Computed values

Compound & Space group & Case & Method & Remark & Result \\
\hline
MoSi$_2$ (molybdenum disilicide) & P6$_2$22 & C40 structure, in shear on (11-21) along [1-100], other stresses relaxed & PBEsol & treated as a metal, though r2SCAN gives it a small gap & shear stress based on instantaneous area at a shear strain γ of 21% 23.5 GPa; shear stress based on instantaneous area at a shear strain γ of 22.8% 23.1 GPa; shear stress based on instantaneous area at a shear strain γ of 24.5% 22.3 GPa \\
c-silicon & - & complex of substitutional sulfur and substitutional tellurium, net spin 1 μB at charge +1 and 0 μB at charge 0 & DD-r2SCAN & depends on the cell's size & donor level (1+/0) above E$_v$ 1.02 eV; donor level (1+/0) below E$_c$ 0.13 eV \\
clean rutile TiO$_2$(110) & - & ordered monolayer of the alcohol C10H5F17O (R-OH → RO* + H*, R = 1H,1H,2H,2H-perfluorodecyl, H* on a surface anion) & optB88-vdW on rev-vdW-DF2 geometries & not checked against measurements; sensitive to the slab's thickness; a small difference, which magnifies errors; at one density or more, protons moved, so the layer isn't quite the equation's product & differential reaction energy per molecule from 2.61 to 3.49 molecules/nm² (negative = favorable) -2.7 eV \\
monoclinic HfO2 & P21/c & Sn on Hf's site next to interstitial H, net spin 0 μB at charge +1 and 1 μB at charge 0 & HSE06 & one charge is never the lowest (negative U); such barriers missed their lab check, and real ones can be far lower & activation barrier for capture of an electron at charge +1, Marcus model 0.00 eV \\
O-deficient orthorhombic Pca2_1 ZrO$_2$ with uncompensated vacancies on 1.56% of the O sites & - & clamped to the polar phase's (001) plane at 0% biaxial strain, in its own lowest orientation, Zr32O63 cell & PBEsol & not checked against measurements & energy relative to the polar orthorhombic Pca2_1 film 0.0 meV per formula unit \\
alpha-aluminum oxide & R$\bar{3}$c & molybdenum-on-aluminum substitution, charge +1, spin 1, about C1 symmetry, nucleus: Al with 6 O at 1.85 to 1.97 Å, 3.27 Å from the atom with the most spin & DD-PBE0 on HSE06 geometries & - & quadrupole coupling constant C$_Q$(²⁷Al) 1.59 MHz; Voronoi spin population of the atom 0.004 electrons \\
ZB indium phosphide & - & chlorine at an interstitial site, in the lowest form on its migration path & PBEsol & the same calculation in r2SCAN missed its lab check & relaxation volume for q = -1, E$_F$ at the VBM 23.5 Å^3; relaxation volume (charge state -1, electron reservoir at the CBM) 10.7 Å^3 \\
clean In0.25Ga0.75N(10-10) & - & reaction Ga(CH3)3(g) → Ga(CH3)2* + CH3* (dissociative adsorption; Ga(CH3)2 goes to the N atom and CH3 to the Ga atom) at two bonded surface atoms (bare Ga and bare N), 1.39 nm² cell & r2SCAN+rVV10 & one random arrangement of the alloy; the saddle may be that of another motion & R(Ga-N) in the transition-state geometry, new bond 2.04 Å; R(C-Ga) in the transition-state geometry, new bond 2.71 Å; d(Ga–C) at the TS (bond cleaved) 2.03 Å; lower bound on ν‡ (imaginary mode, absolute value) 40 cm^-1 \\